According to r2SCAN+rVV10+SOC, Sb₃AsS₂Se₄ (Cm) (remark: doubtful: the cell and its end members may not have kept one structure) has an alloy formation enthalpy from the R3̄m parent compounds Sb₂SSe₂ and As₂SSe₂ of 8.706 meV/atom.